First-principles data

We ran r2SCAN on Lu,Nb-codoped polar orthorhombic ZrO₂ (Pca2₁) with 3.12% Lu and 3.12% Nb on the cation sites (stress-free, one SQS (Zr₃₀LuNbO₆₄), homogeneous switching, polar layers become spacers and spacers become polar) (remark: not checked against measurements; another path to the same state is lower) and found that its switching barrier is 73.6 meV per formula unit.
When a single molybdenum adatom on the (111) surface of rhodium with quarter-monolayer carbon coverage is calculated with PBEsol (remark: not checked against measurements; the search for paths was incomplete; the added element's arrangement is assumed), the hopping diffusion barrier in the easiest direction is 1.528 eV.
When wurtzite-type AlN with boron substituted on 8.33% and lutetium on 8.33% of the cation sites (stress-free, Al₄₀B₄Lu₄N₄₈ SQS supercell, one configuration) is calculated with r2SCAN+rVV10 (remark: this method missed its lab check), the electromechanical coupling kt² is 7.4 %.
We ran HSE06 on r2SCAN geometries on an H that isn't a hydroxyl's at an O vacancy holding one H (charge 0; with one electron trapped on metals) in amorphous oxide with a metal composition of In:Ga:Zn = 1:3:2 (remark: not checked against measurements; a learned potential made the glass; such forms are almost never the stable ones; some sites may ionize in a larger cell) and found that its isotropic ¹H hyperfine coupling (mean over 18 sites) is 71 MHz, its isotropic ¹H hyperfine coupling (lowest of 18 sites) is 1 MHz, its isotropic ¹H hyperfine coupling (highest of 18 sites) is 220 MHz, its scatter (1σ) of the isotropic ¹H hyperfine coupling (over 18 sites) is 69 MHz, its isotropic ¹H hyperfine coupling (mean over the 3 sites where it's bonded to 1 Ga) is 49 MHz and its isotropic ¹H hyperfine coupling (mean over the 5 sites where it's bonded to 2 Ga) is 44 MHz.
When the Ar + Au system (two neutral atoms in free space) (lowest-energy electronic solution found, head-on encounter, energy as ECM) is calculated with scalar-relativistic PBE0 (remark: not checked against measurements), the distance of closest approach (at 1000 eV) is 0.619 Å and the distance of closest approach (at 3000 eV) is 0.4352 Å.
When AlCl3 adsorbed on bare (0001) face of ruthenium (slab cell with a surface area of 1.01 nm²) is calculated with transition-state theory on rev-vdW-DF2//r2SCAN+rVV10 (remark: this method missed its lab check on desorption), the Arrhenius activation energy of molecular desorption (250 °C) is 2.18 eV, the log10 of the rate constant of molecular desorption in s⁻¹ (150 °C) is -9.6, the log10 of the rate constant of molecular desorption in s⁻¹ (250 °C) is -4.6, the log10 of the rate constant of molecular desorption in s⁻¹ (350 °C) is -1.2 and the log10 of the rate constant of molecular desorption in s⁻¹ (450 °C) is 1.2.
When the reaction Hf(NMe2)4 → C8H23HfN4* + H* (by C-H scission, on the surface's metal atoms; Hf(NMe2)4 = tetrakis(dimethylamido)hafnium) at a full inhibitor layer of butanethiol (bound by BuSH → C4H9S* + ½ H2; 5.6 per nm²) on bare TiN(100) (1.78 nm² cell) is calculated with rev-vdW-DF2//r2SCAN+rVV10 (remark: not checked against measurements; from a constrained structure, not a true saddle; its electronic state is in doubt; the inhibitors move aside, over an unknown barrier; the reference layer relaxed to a lower form), the activation barrier (from the adsorbed state) is 5.77 eV.
When the reaction O-H* + SiH2Cl2 → O-SiH2Cl* + HCl (first ligand exchange) on OH- and H-passivated Si(100)-2×1 with one of each per dimer, lined up on opposite sides of the dimer row (lateral cell size 1.18 nm²) is calculated with HSE06-D3(BJ)//r2SCAN+rVV10 (remark: not checked against measurements), the adsorption energy before reaction (negative if bound) is -0.56 eV, the reaction energy (from the separated reactants to the separated products) is -0.43 eV, the reaction energy (from the separated reactants to the adsorbed products, before desorption) is -0.69 eV and the desorption energy of the gaseous product is 0.26 eV.
When the reaction CH3C(C)NCHC* + O* → CH2C(C)NCHC* + OH* on Ni(111) is calculated with optB88-vdW//rev-vdW-DF2 (remark: the same calculation in rev-vdW-DF2 missed its lab check), the activation barrier from the separately adsorbed reactants is 1.26 eV.
When the splitting of cyclo[CH(SiH)CHCHCHCH] into cyclo[CH(Si)CHCHCHCH] and atomic hydrogen on silicon-terminated tetragonal MoSi₂(112) (all species adsorbed) is calculated with harmonic transition-state theory on optB88-vdW//rev-vdW-DF2 (remark: the same calculation in rev-vdW-DF2 missed its lab check on barriers; the surface itself rearranges; the barrier may be too low, as DFT didn't follow the whole path), the log10 of the forward rate constant in s⁻¹ (200 °C) is 6.0, the log10 of the forward rate constant in s⁻¹ (300 °C) is 7.4, the log10 of the forward rate constant in s⁻¹ (400 °C) is 8.4 and the log10 of the backward rate constant in s⁻¹ (300 °C, per site at unit coverages) is 6.2.
We ran PW6B95-D3(BJ)//ωB97X-D3(BJ) on the product complex of the gas-phase reaction CoCp(CO)2 + SiCl(OSiH3)3 → CoCl(CO)2 + Si(OSiH3)3(cyclo[CHCHCHCHCH]) (singlet; second reactant: a molecular model of a chloride; surface modeled: silica) (remark: not checked against measurements) and found that its enthalpy at 298 K relative to the separated reactants is 106.2 kJ/mol.
When a Zn atom (neighbours O at 1.90, 1.94, 1.99 and 2.02 Å; nearest metal Zn at 2.95 Å; 2.53 Å from the defect) at interstitial H (charge +1; as a hydroxyl; nearest metals Ga at 2.4 Å, Zn at 2.5 Å, Zn at 2.6 Å, Zn at 3.1 Å and Ga at 3.2 Å) in amorphous oxide with a metal composition of In:Ga:Zn = 5:1:3 is calculated with HSE06 on r2SCAN geometries (remark: such values missed their lab check; a learned potential made the glass; includes a lasting rearrangement of the glass; the sign means little, as η is near 1), the quadrupole coupling C_Q of ⁶⁷Zn is -19.4 MHz and the field-gradient asymmetry η is 0.93.